{"formula": "In0.3125Ga0.6875As0.75Sb0.25/In0.1875Al0.75Ga0.0625As0.6875Sb0.3125 interface grown on InP(001)", "xc": "HSE06 with spin–orbit coupling", "electron barrier from the first layer into the second [eV]": 0.833, "hole barrier from the first layer into the second [eV]": 0.287, "calculated first layer's gap [eV]": 0.495, "calculated second layer's gap [eV]": 1.61}